Simulation summary

LDA gives a sheet of MoSeTe (180°-twisted bilayer, Se-on-Mo stacking) (remark: doubtful) an electron affinity χ of 3.68 eV. LDA predicts that a sheet of SnSSe (180°-twisted bilayer, S-on-Se stacking) (remark: doubtful) has an ionization potential (IP) of 5.77 eV. r2SCAN gives a sheet of MnS2 (two layers, parallel, S over S) an electron affinity χ of 5.54 eV. r2SCAN+rVV10 predicts that WMoSe₄ (P6̄m2) has a C44 of 15.91 GPa and a Poisson's ratio (Voigt–Reuss–Hill average) of 0.211. PBE gives AlBNAs (P3m1) a conduction-band effective mass of 0.26 mₑ. r2SCAN predicts that a sheet of cadmium iodide (CdI₂) (bilayer, parallel stacking, I above subsurface I) has an ionization potential (IP) of 6.58 eV. HSE06@PBE gives a sheet of Ga₂TeSe (bilayer, 0° twist, Te atop Se) a calculated lowest direct bandgap of 1.601 eV. PBE+D3(BJ) predicts that a sheet of platinum diselenide (PtSe₂) has a calculated Eg of 1.35 eV. HSE06@PBE gives a sheet of Bi₂SeTe₂ (bilayer, 0° twist, Te atop Se) (remark: doubtful) an ionization potential (IP) of 6.01 eV. PBEsol predicts that Ga₂AlBN₂As₂ (Pm) (superlattice, 1/1 stacking) has a ρ_calc of 5.069 g cm⁻³, an average nearest-neighbor distance of 1.887 Å, a cell length a of 5.665 Å, a cell parameter along the b axis of 3.366 Å, a unit cell dimension c of 6.100 Å and an interaxial angle β in the conventional cell of 90.25 °. PET-OMat-S (machine-learned potential) gives SnMoNi₆ (Pmm2) (superlattice, 1/1 stacking) a formation enthalpy of -0.11 eV/atom. TPSS gives Co₂NiIrAl₄ (P4/mmm) (superlattice, 1/1 stacking) a D(E) averaged from about 0.4 eV below to about 0.4 eV above EF of 0.399 states/eV per atom and a spin polarization ratio near the Fermi energy of 13.11 %. PBE+D3(BJ) gives a sheet of SnZnTe2 (two layers, turned 180°, Te over Te) (remark: doubtful) an ionization potential (IP) of 5.59 eV. PBEsol gives Hf₂Zr₂H₇O (Cmm2) (superlattice, 1/1 stacking) (remark: doubtful: it includes the strain energy of another functional's geometry) a formation enthalpy of -0.95 eV/atom. EAM (force field) predicts that Ag₂CuAl (P4/mmm) has a compression modulus of 123 GPa. PBE gives CoPd (P6̄m2) a total magnetic moment per atom of 1.12 μB/atom. As measured, CoPd (Fm-3m) has a saturation moment per atom of 1.16 μB (extrapolated to 0 K and infinite field, magnetic induction). GFN1-xTB (tight binding) gives In2Ga2P2SbAs (P3m1) (1 + 1 superlattice) a volume of 25.8 Å3/atom. PBEsol gives TaSiC2 (P63mc) a D(E) averaged from about 0.4 eV below to about 0.4 eV above EF of 0.336 states/eV per atom. MACE-MPA-0 (machine-learned potential) gives LaCeBr₆ (P6̄) a volume of 31.8 Å3/atom. r2SCAN gives a sheet of SnSb₂Te₄ (180°-twisted bilayer, Te-on-Sb stacking) (remark: doubtful) an ionization potential (IP) of 4.73 eV. rev-vdW-DF2 predicts that TiSeS (P3̄m1) (superlattice, 4/4 stacking) (remark: doubtful) has a D(E) averaged from about 0.4 eV below to about 0.4 eV above EF of 0.282 states/eV per atom. rev-vdW-DF2 predicts that a sheet of boron nitride (BN) has an ionization potential (IP) of 5.97 eV. PBEsol gives SiGe (P6̄m2) a cell length a of 3.902 Å, a unit cell dimension c of 6.442 Å, a ρ_calc of 3.937 g cm⁻³, an average nearest-neighbor distance of 2.378 Å and an average distance d_avg from Ge to the 4 nearest atoms of 2.411 Å. PBE+D3(BJ) gives a sheet of gallium selenide (GaSe) (bilayer, 180° twist, Se on top of Se) a binding energy per unit area between the two layers of 0.197 J/m².